[r2SCAN+rVV10] tetragonal SrZnBi2 in No. 139, (1 1 2) face: E_vac − E_F = 3.6 eV
[r2SCAN+U] elpasolite Rb2NaCrF6 (remark: the magnetic order is undecided): net spin moment = 0.3 μB/atom
[PBE0] SrCu2O2 in I41/amd (remark: without LO-TO splitting): top zone-centre optical mode = 606 cm^-1
[r2SCAN's bands fitted to HSE06's (with spin-orbit coupling)] monoclinic Bi3AsSe3 in No. 11: band-gap energy of the bands employed, from HSE06 with spin-orbit coupling (SOC) = 0.27 eV
[DFT (PBEsol)] antiperovskite Er3InN, (2 1 1) face: surface energy = 1.6 J/m2
[hybrid DFT (HSE06)] defect chalcopyrite zinc indium telluride: optical dielectric constant = 7.99, lowest Γ-point optical vibrational wavenumber = 53 cm^-1, frequency of the highest optical mode at the Γ point (LO–TO splitting included) = 193 cm^-1
[DFT (r2SCAN)] La3Bi3O11 in Pn-3, (111) surface: E_vac − E_F = 4.3 eV
[r2SCAN+U] orthorhombic SrSCl in No. 71: shear modulus of elasticity = 14 GPa, E = 37 GPa
[DFT (r2SCAN)] cubic Na6CdI8 in No. 225, (1 0 0) face: surface energy = 0.1 J/m2
[Boltzmann equation in the hybrid HSE06, with Cu's mass set to 300] orthorhombic Y4CuTe3 in No. 65, temperature: 300, mass of: Cu, mass: 300.0: average phonon linewidth-to-frequency ratio at 300 K from the HSE06 Boltzmann transport equation with the mass of one element altered = 1.29 %, κ_C/(κ_P + κ_C) at T = 300 K (phonon BTE, HSE06, mass substitution on one element) = 5.04 %, 4ph share of the total scattering rate of heat-carrying phonons at 300 K (HSE06 phonon BTE, mass substitution on one element) = 12.7 %, κ_L-weighted median phonon MFP at 300 K (HSE06 BTE, one element's atomic mass modified) = 17.5 nm
[r2SCAN+rVV10, for the best-conducting or the mean polarisation] tetragonal dinickel nitride in No. 123 (remark: above a zero of ε1 at 1.53 eV that is too damped to count): energy of the first plasmon for the polarisation of highest conductivity or averaged over polarisations = 10.86 eV
[G0W0 from r2SCAN] tetragonal Th2Sb3Se in No. 99: G0W0 electron lifetime at 2 eV = 13.1 fs, single-shot GW inelastic MFP of excited electrons at 2 eV = 1.0 nm, single-shot GW inelastic MFP of excited electrons at 5 eV = 0.5 nm, G0W0 hole lifetime at 2 eV = 13.4 fs, hot-hole inelastic mean free path λ_h at 2 eV from one-shot GW = 4.1 nm